## titania, migration of the La_{Ti}–V_{Ti} pair, anatase, q = -5
RPA+ on r²SCAN's orbitals results
remark: this method missed its lab check
migration energy along the [1 0 0] direction: 2.15 eV

## cadmium(II) telluride, C hopping between interstitial positions, zinc-blende, q = 0, unpaired electrons: 2
r²SCAN results
remark: If the spin changes on the way, to 0 unpaired electrons, the barrier in r2SCAN could be as low as 0.78 eV; If the spin changes on the way, to 0 unpaired electrons, the barrier in HSE06 could be as low as 0.80 eV; this method missed its lab check
migration energy E_m for 3D transport: 0.98 eV

## yttrium(III) oxide, C hopping between interstitial positions, bixbyite, q = -2
HSE06 results
remark: this method missed its lab check
migration energy along the [0 1 0] direction: 1.78 eV

## K2RuONI5 (space group Pnma), K diffusion via vacancies, ion charge: 1, path: the easiest
r²SCAN+rVV10 on a learned potential's paths results
migration energy: 0.62 eV